Crystal, Space group, Method, Net moment [μB/atom]
triclinic C9H8MnO8, #2, r2SCAN+rVV10, 0.00